Simulation summary

In the lab, SiO2 (amorphous) shows a mean surface energy of 0.27 J/m² (surface enthalpy). According to PBE, a (100) slab of stishovite (SiO₂) (space group P4₂/mnm, No. 136) (16.9 Å thick film) has a surface formation energy of 1.0 J m-2.
According to MACE-MPA-0 (machine-learned potential), Ti₃CN₂ (space group C2/c, No. 15) (remark: without LO-TO splitting) has a highest phonon wavenumber at q = 0 (without LO–TO splitting) of 684 cm^-1.
At the RPBE level, a (110) slab of zinc blende Si₀.₅Sn₀.₅ (H-capped slab of thickness 4.3 Å) shows a calculated minimum direct band gap of 2.147 eV.
At the PBE level, the (110) surface of HfTi3N4 (space group P4/mmm) (8.7 Å film) shows a mean nearest-neighbour distance of 2.060 Å, a height difference between the highest and lowest nuclei in the film of 6.732 Å and a smallest interatomic separation of 1.960 Å.